CdMnSr2O2Se2 (Cm), in the Sr2MnZnO2Se2 lattice by hybrid DFT (HSE06) -> ω_max(Γ) of the simulation cell 614.7 cm⁻¹, largest single-site spin moment (m_max) 3.990 Bohr magnetons
ZnAu2Zr (P4/mmm) by DFT-PBEsol -> density 13.35 g/cm³, mean distance to the closest neighbouring atom 2.771 Å, cell length a 3.106 Å, c lattice constant 7.099 Å, mean distance between the zirconium site and the 14 closest atoms 3.075 Å
CsClF2 (Pnnm) by r²SCAN+D3(BJ)-ATM -> heat of formation -1.88 eV/atom
Ga2AuPdCa (I-4m2) by DFT (r2SCAN) -> ρλ product along [001] 13.90 10⁻¹⁶ Ω m²